Simulation summary

| crystal | system | theory | remark | result |
|---|---|---|---|---|
| C on Si's site near the interface of SiO2 on the polar faces of 4H-SiC (model 3) | 1.7 Å into the amorphous SiO2 from interface 1, the Si face, (0001), of 4H-SiC against SiO2, at a site bonded to 4 O | r²SCAN | one site in one model; a metastable level in HSE06; the same calculation in HSE06 missed its lab check | -1/-2 CTL referenced to the 4H-SiC VBM 1.76 eV |
| hydroxylated β-Ga2O3(010), with 5.8 terminal OH and 5.8 bridging OH per nm² | reaction O-H* + SiCl4 → O-SiCl3* + HCl (first ligand exchange), 1.37 nm² cell | rev-vdW-DF2//r2SCAN+rVV10 | r2SCAN+rVV10 missed its lab check on barriers; a higher saddle may lie on the way | TS energy relative to isolated reactants -0.26 eV; reverse reaction barrier, measured from an intermediate 0.91 eV |